Computed values

We ran r2SCAN+rVV10 on Ca2P [Fm-3m, No. 225] and found that its wavelength (dip in reflectance) is 510 nm and its reflectance (dip in reflectance) is 18 %.
When Cs2O6PuRb2 [C2/m, No. 12] is calculated with r2SCAN shifted to the HSE06 gap with spin–orbit coupling, the refractive index at 589 nm (at 6° from a) is 1.87, the refractive index at 589 nm (nearly perpendicular to the ab plane) is 1.90 and the refractive index at 589 nm (along b) is 1.92.